HSE06 hybrid DFT run on an O vacancy with added F near the interface of amorphous HfO2 on amorphous InGaZn4O7, 1.0 Å into the amorphous HfO2 from interface 1 (remark: one site in one model; the defect moves or rebonds away from this site; a lower structure may be missing; not checked against measurements) finished: EB, positive when bound, relative to interstitial F 4.1 Å deep in amorphous HfO2, EF = E_VBM of amorphous InGaZn4O7 = -2.72 eV, binding energy of F relative to interstitial F at 4.1 Å into the amorphous HfO2, positive for bound, EF at the a-InGaZn4O7 midgap = -0.25 eV, binding energy (positive if bound) relative to interstitial F 4.1 Å into the amorphous HfO2, Fermi level at the CBM of amorphous InGaZn4O7 = 0.27 eV